1. RbKSn₂O₃ [R3̄m, no. 166], +0.5% biaxial strain in the (0001) plane: SevenNet-0+D3(BJ) (machine-learned potential) energy relative to the unstrained cell 0.320 meV/atom, mean in-plane stress, positive in tension 0.463 GPa
2. CdSb [Pbca], -0.75% biaxial strain in the (001) plane: MACE-MPA-0+D3(BJ) (machine-learned potential) energy relative to the unstrained cell 0.779 meV/atom, mean in-plane stress, positive in tension -0.582 GPa
3. YScSi2O7 [C2], +3% biaxial strain in the (010) plane, other dimensions held: PBEsol (remark: doubtful) energy relative to the unstrained cell 23.92 meV/atom
4. brookite TiO₂, +1.5% biaxial strain in the (100) plane: rigid-ion Morse (force field) energy relative to the unstrained cell 5.415 meV/atom, mean in-plane stress, positive in tension 5.185 GPa
5. HfZr₂S₆ [P3̄m1, no. 164], -4.5% biaxial strain in the (0001) plane: PBEsol energy relative to the unstrained cell 34.85 meV/atom, mean in-plane stress, positive in tension -2.434 GPa
6. GaAl2PAs2 [P3m1], +1% biaxial strain in the (0001) plane: PET-OMat-S (machine-learned potential) energy relative to the unstrained cell 2.197 meV/atom, mean in-plane stress, positive in tension 1.539 GPa
7. Ir3Ni5Ge2Si6 [Pm], +1% biaxial strain in the (001) plane: PET-OMat-S (machine-learned potential) energy relative to the unstrained cell 2.029 meV/atom, mean in-plane stress, positive in tension 2.358 GPa
8. In₃GaSb₄ [R3m, no. 160], +2.25% uniaxial strain along [0001]: PET-MAD-S 1.6 (machine-learned potential) energy relative to the unstrained cell 3.801 meV/atom, uniaxial stress, positive in tension 1.628 GPa
9. TiTaC2 [R-3m], +2% uniaxial strain along [0001], other dimensions held: PET-OMat-S (machine-learned potential) energy relative to the unstrained cell 6.021 meV/atom, uniaxial stress, positive in tension 9.019 GPa
10. low cristobalite (SiO₂), -1.2% biaxial strain in the (001) plane: non-SCC DFTB (tight binding) energy relative to the unstrained cell 0.879 meV/atom, mean in-plane stress, positive in tension -0.866 GPa
11. Ag2ZnGeS4 [I-4], -1.5% biaxial strain in the (001) plane: PET-OMat-S (machine-learned potential) energy relative to the unstrained cell 1.914 meV/atom, mean in-plane stress, positive in tension -0.912 GPa
12. MgCd2PAs [P3m1], +2.4% uniaxial strain along [11-20]: PBEsol energy relative to the unstrained cell 2.074 meV/atom, uniaxial stress, positive in tension 1.362 GPa
13. CdGa2O4 [R3m], +3% shear strain between [1-100] and [0001]: GFN1-xTB (tight binding) energy relative to the unstrained cell 0.301 meV/atom, shear stress 0.200 GPa
14. MoWS₄ [P6̄m2, no. 187], -0.5% biaxial strain in the (0001) plane: PBE+D3(BJ) energy relative to the unstrained cell 0.798 meV/atom, mean in-plane stress, positive in tension -1.487 GPa
15. GaAlPSb [R3m, no. 160], -0.75% biaxial strain in the (0001) plane: MACE-MPA-0 (machine-learned potential) energy relative to the unstrained cell 1.093 meV/atom, mean in-plane stress, positive in tension -0.943 GPa
16. Mo6C5 [C2/m], +1.6% biaxial strain in the (001) plane, other dimensions held: PET-MAD-S 1.6 (machine-learned potential) energy relative to the unstrained cell 9.169 meV/atom, mean in-plane stress, positive in tension 7.806 GPa
17. Sr₂HfTiO₆ [I4/m, no. 87], +1.5% biaxial strain in the (001) plane: MACE-MPA-0+D3(BJ) (machine-learned potential) energy relative to the unstrained cell 5.383 meV/atom, mean in-plane stress, positive in tension 4.359 GPa
18. BaSrZr₂O₆ [Imm2, no. 44], -3% biaxial strain in the (010) plane, other dimensions held: rigid-ion Morse (force field) energy relative to the unstrained cell 40.41 meV/atom, mean in-plane stress, positive in tension -16.22 GPa
19. Ruddlesden-Popper Sr₂HfO₄, +1.6% biaxial strain in the (100) plane: PBE energy relative to the unstrained cell 6.404 meV/atom, mean in-plane stress, positive in tension 4.218 GPa
20. 2H-SiGe, -1.2% uniaxial strain along [11-20]: LDA energy relative to the unstrained cell 1.562 meV/atom, uniaxial stress, positive in tension -2.040 GPa
21. wurtzite CdS [P6₃mc, no. 186], -2% uniaxial strain along [11-20]: PBEsol energy relative to the unstrained cell 1.702 meV/atom, uniaxial stress, positive in tension -1.005 GPa
22. LiCd₅O₃F₅ [R3m, no. 160], +1% biaxial strain in the (0001) plane: PBEsol energy relative to the unstrained cell 0.923 meV/atom, mean in-plane stress, positive in tension 1.061 GPa
23. AgCu3As4S4 [Pm], -3% biaxial strain in the (001) plane: PET-OMat-S (machine-learned potential) energy relative to the unstrained cell 12.11 meV/atom, mean in-plane stress, positive in tension -3.182 GPa
24. Hf2Au [I4/mmm], -2.25% uniaxial strain along [100]: PET-OMat-S (machine-learned potential) energy relative to the unstrained cell 4.236 meV/atom, uniaxial stress, positive in tension -2.920 GPa
25. In₄PAsSb₂ [P3m1, no. 156], -1.5% biaxial strain in the (0001) plane: r²SCAN energy relative to the unstrained cell 4.877 meV/atom, mean in-plane stress, positive in tension -1.698 GPa
26. Li₃Co₄O₄F₃ [I4/mmm, no. 139], -2% biaxial strain in the (001) plane: PET-OMat-S (machine-learned potential) energy relative to the unstrained cell 6.016 meV/atom, mean in-plane stress, positive in tension -5.342 GPa
27. cubic CsCdCl₃, +2% biaxial strain in the (001) plane: PET-OMAD-S+D3(BJ) (machine-learned potential) energy relative to the unstrained cell 5.264 meV/atom, mean in-plane stress, positive in tension 1.458 GPa
28. SnGeSi₂O₈ [Immm, no. 71], +2% uniaxial strain along [100]: CHGNet 0.3.0 (machine-learned potential) energy relative to the unstrained cell 4.494 meV/atom, uniaxial stress, positive in tension 7.388 GPa
29. orthorhombic Ca2Si [Pnma], +1.8% shear strain between [100] and [010]: PET-OMAD-S (machine-learned potential) energy relative to the unstrained cell 0.918 meV/atom, shear stress 0.626 GPa
30. Ge₃Si₃N₈ [R3, no. 146], +4.5% shear strain between [0001] and [11-20]: PET-OMat-S (machine-learned potential) energy relative to the unstrained cell 7.322 meV/atom, shear stress 4.816 GPa
31. wurtzite GaAs, +1.5% biaxial strain in the (0001) plane: PBE+D3(BJ) energy relative to the unstrained cell 4.992 meV/atom, mean in-plane stress, positive in tension 2.229 GPa
32. cubic Li₃Bi [Fm3̄m, no. 225], -1.2% biaxial strain in the (001) plane: CHGNet 0.3.0 (machine-learned potential) energy relative to the unstrained cell -0.061 meV/atom, mean in-plane stress, positive in tension 0.063 GPa